First-principles data

Q: What does r2SCAN+rVV10 give for the reaction CCTBA → CO* + C11H10Co2O5* (dissociative adsorption) on bare TiN(100) (1.16 nm² cell)?
A: The d(Co–C) at the TS (bond cleaved) is 2.09 Å and the lower bound on the imaginary frequency of the transition state is 211 cm^-1.